First-principles data

Calculations on the reaction NH3 → NH2* + H* (dissociative adsorption) on bare Ge(100), with buckled dimers (p(2×2)) (1.28 nm² cell) with r2SCAN+rVV10 yield an interatomic distance of the newly created H-Ge bond in the reaction product of 1.53 Å and an interatomic distance of the newly created N-Ge bond in the reaction product of 1.86 Å.
With r2SCAN+rVV10, we obtain for the reaction C3H7* → H* + C3H6(g) (β-hydride elimination; the group's β H atom goes to a surface Ge atom that is two bonds from its site) at the two atoms of one dimer (Ge-C3H7 and Ge-H) on 2×1-reconstructed Si(001) surface with its top layer of Ge, otherwise clean (slab area 2.36 nm² per cell) (remark: a state with two lone dangling bonds may have a lower, spin-polarized form) a H–Ge interatomic distance for the new bond in the product structure of 1.54 Å.